Simulation summary

VASP (PBEsol with hybrid band edges) run on 10^18.65 cm⁻³ Al-doped Ge after growth at 900 °C in 10^−1.5 bar of hydrogen followed by an anneal at 725 °C (remark: in holes, at the solubility limit) finished: log10 doping limit (cm⁻³) = 20.46